First-principles data

excess Ir atom in non-crystalline Zn2SiO4, total cell charge +1, mean over cells of the lowest-energy site by r2SCAN meta-GGA (remark: a learned potential made the glass) => QTAIM charge of Ir 0.52 e, total spin magnetic moment 0.0 Bohr magnetons